Calculated properties

Compound & Space group & System & Functional & Remark & Activation energy for Hf-vacancy-mediated diffusion at equilibrium under Hf-rich conditions, referenced to the most stable site [eV] & Q (V_N mechanism, equilibrium, Hf-rich, from the most stable site) [eV] & Q (V_Hf mechanism, equilibrium, N-rich, from the most stable site) [eV] & Activation energy for N-vacancy-mediated diffusion at equilibrium under N-rich conditions, referenced to the most stable site [eV] \\
\hline
hafnium mononitride & Fm-3m, cubic & Ge solute, element-rich limits at μi = μi(pure element) or where a vacancy formation energy reaches zero, other compounds neglected & DFT-r2SCAN & this method missed its lab check & 5.95 & 3.38 & 3.30 & 4.26 \\